CdPb₄S₄Se [R3m] (+2.25% uniaxial strain parallel to [112̄0]) was studied in GGA-PBEsol, where its hole effective mass (harmonic mean over directions) equals 0.192 m₀, its strain energy Es equals 2.198 meV per atom and its uniaxial stress (tension positive) equals 1.286 GPa.

GeHfO₈Sn₂ [Cmmm] was studied in MS1, where its hole effective mass (harmonic mean over directions) equals 1.684 m₀.

the magnesium cadmium zinc selenide MgCd₃Zn₂Se₆ [Cm] was studied in r²SCAN, where its hole effective mass (harmonic mean over directions) equals 0.357 m₀.

Cl₂GaI₂Y [P1̄] (+1% equibiaxial strain in (001)) was studied in r²SCAN (remark: doubtful), where its hole effective mass (harmonic mean over directions) equals 0.812 m₀.

Within SOGGA, alpha-PbO2-type tin dioxide (-1.5% equibiaxial strain in (100)) is found to have a hole effective mass (harmonic mean over directions) of 1.381 m₀, a 50th-percentile optical transition energy of 8.447 eV, a strain energy Es of 3.808 meV per atom and a half-trace of the in-plane stress tensor (compression negative) of -3.238 GPa.

Within rMGGAC, rock-salt barium oxide (+4.5% [001]/[110] shear strain) (remark: doubtful) is found to have a hole effective mass (harmonic mean over directions) of 1.050 m₀.

the beryllium cadmium mercury telluride BeCdHgTe₃ [P3m1] was studied in r²SCAN, where its hole effective mass (harmonic mean over directions) equals 0.187 m₀, its Hill-averaged shear modulus GH equals 16.95 GPa, its Young's modulus (Voigt–Reuss–Hill average) equals 45.09 GPa, its elastic stiffness coefficient c11 equals 64.81 GPa and its elastic stiffness coefficient c12 equals 31.70 GPa.

C₅H₁₀N₁₀S₂ [P1̄] was studied in r²SCAN+D4 (remark: doubtful), where its hole effective mass (harmonic mean over directions) equals 7.785 m₀.

Within LAK, SrSnZr2O6 [R3] is found to have a hole effective mass (harmonic mean over directions) of 1.180 m₀.

Within r²SCAN+D3(BJ), C₁₆H₄Cl₄N₄ [P1̄] (at a pressure of 0.5 GPa) (remark: doubtful: the cell isn't fully relaxed) is found to have a hole effective mass (harmonic mean over directions) of 1.207 m₀.

the tin platinum sulfide SnPt₃S₈ [C2/m] (+2.4% equibiaxial strain in (100)) was studied in r²SCAN+rVV10, where its hole effective mass (harmonic mean over directions) equals 0.896 m₀, its strain energy Es equals 13.71 meV per atom and its half-trace of the in-plane stress tensor (compression negative) equals 4.567 GPa.

Within DFT-LDA, chalcopyrite CuAlSe2 [I-42d] is found to have a hole effective mass (harmonic mean over directions) of 0.348 m₀.

Within rVV10, the aluminum gallium sulfide AlGaS₂ [Cm] is found to have a hole effective mass (harmonic mean over directions) of 0.464 m₀, a Hill-averaged shear modulus GH of 19.64 GPa, a Young's modulus (Voigt–Reuss–Hill average) of 49.62 GPa and an isotropic Poisson ratio (VRH) of 0.263.

MgGeO₃ (magnesium metagermanate) [P4mm] was studied in r²SCAN+D3(BJ) (remark: doubtful), where its hole effective mass (harmonic mean over directions) equals 1.207 m₀.

MoW3S8 [Imm2] (-0.5% uniaxial strain along [100]) was studied in rev-vdW-DF2, where its hole effective mass (harmonic mean over directions) equals 0.725 m₀, its strain energy Es equals 0.358 meV per atom and its uniaxial stress (tension positive) equals -1.150 GPa.

CH3Cl3Sn [Pnma] (at 4 GPa) was studied in r²SCAN+D3(BJ) (remark: doubtful), where its hole effective mass (harmonic mean over directions) equals 1.173 m₀.

Within DFT-LDA, Mn2SeTe [Cm] (remark: doubtful) is found to have a hole effective mass (harmonic mean over directions) of 0.933 m₀.

Pb3STeSe [C2/m] (+2.4% biaxial strain in the (100) plane, other dimensions held) was studied in AM05 (remark: doubtful), where its hole effective mass (harmonic mean over directions) equals 0.178 m₀.

the rubidium potassium titanium chloride RbKTiCl₆ [I4̄] was studied in LAK (remark: doubtful), where its hole effective mass (harmonic mean over directions) equals 1.461 m₀.

Within rVV10, C₄H₄GaI₃N₂ [P1̄] (-2.4% equibiaxial strain in (010)) (remark: doubtful) is found to have a hole effective mass (harmonic mean over directions) of 1.444 m₀.

α-carbon tetrafluoride (at a pressure of 1 GPa) was studied in DFT-LDA (remark: doubtful), where its hole effective mass (harmonic mean over directions) equals 6.008 m₀.

C₂₂H₁₀Cl₄N₂ [P1̄] (at a pressure of 2 GPa) was studied in rVV10 (remark: doubtful), where its hole effective mass (harmonic mean over directions) equals 1.696 m₀.

the scandium uranium oxide Sc₆UO₁₂ [R3̄] was studied in PBEsol+U (remark: doubtful), where its hole effective mass (harmonic mean over directions) equals 2.558 m₀.

Within GGA-PBEsol, In8AlGaP6As4 [C2] is found to have a hole effective mass (harmonic mean over directions) of 0.080 m₀.

AlAsGa₄P₄ [Imm2] (+2.25% [100]/[010] shear strain) was studied in SCAN+rVV10, where its hole effective mass (harmonic mean over directions) equals 0.237 m₀.

HfCl₄ (hafnium tetrachloride) [P2/c] (+1% equibiaxial strain in (001)) was studied in DFT-LDA (remark: doubtful), where its hole effective mass (harmonic mean over directions) equals 1.705 m₀.

Within optPBE-vdW, C₂N₂S₃ [Pnma] (at a pressure of 8 GPa) is found to have a hole effective mass (harmonic mean over directions) of 1.706 m₀.

Within r²SCAN, the rubidium lithium silver telluride RbLiAg₂Te₂ [P3̄m1] is found to have a hole effective mass (harmonic mean over directions) of 0.261 m₀.

S₄Se₂Sn₂Zr [Cm] (+2.4% uniaxial strain parallel to [010]) was studied in rev-vdW-DF2 (remark: doubtful: the gap is so narrow that the bands may be inverted), where its hole effective mass (harmonic mean over directions) equals 0.642 m₀.

Within r²SCAN, phenacite-type germanium nitride (+2% equibiaxial strain in (112̄0)) is found to have a hole effective mass (harmonic mean over directions) of 1.581 m₀, a strain energy Es of 10.47 meV per atom and a half-trace of the in-plane stress tensor (compression negative) of 6.905 GPa.

Within HSE06+D3(BJ), C₃₂H₂₂CuN₈O₄S₄ [P1] (at a pressure of 2 GPa) (remark: doubtful: the cell isn't fully relaxed) is found to have a hole effective mass (harmonic mean over directions) of 3.961 m₀ and a maximum spin magnetic moment on a single atom of 0.460 μ_B.

Within LDA+U+SOC, GdCdAsO [P4/nmm] is found to have a hole effective mass (harmonic mean over directions) of 0.224 m₀, a maximum spin magnetic moment on a single atom of 6.817 μ_B and a max. abs. orbital moment on a single atom of 0.015 μ_B.